Calculated properties

AgY2Se [P63/mmc, hexagonal] by DFT-HSE06 → calculated band gap 0.00 eV
Cu15VMo8O32 [P1] by DFT-r2SCAN → calculated band gap 0.92 eV
Mn3N4 [Pnma, orthorhombic] by DFT-r2SCAN → calculated band gap 0.00 eV
CeK2O3 [C2/m, monoclinic] by DFT-r2SCAN → calculated band gap 2.62 eV
TiC2O6 [P21/c, monoclinic] by DFT-r2SCAN → calculated band gap 2.32 eV
Bi2OSe2 [P4/nmm] by DFT-HSE06 → calculated band gap 1.15 eV
Nb8AlPr7O32 [C2, monoclinic] by DFT-HSE06 (remark: 4f levels left out) → calculated band gap 5.21 eV
GeSb2Te4 [R3m] by DFT-HSE06 → calculated band gap 0.40 eV